{"formula": "Li₂CrS₃", "sg": "C2/c, monoclinic", "xc": "r²SCAN", "3d-projected electron count per Cr site in the occupied bands": 4.7, "occupied Cr 3d band centre relative to EF [eV]": -2.16, "3p-projected electron count per S site in the occupied bands": 4.8, "occupied S 3p band centre relative to EF [eV]": -2.40}
{"formula": "Y₃NS₃", "sg": "P2₁/c, monoclinic", "xc": "r²SCAN", "energy separation ΔE to the next valence band [eV]": 0.00}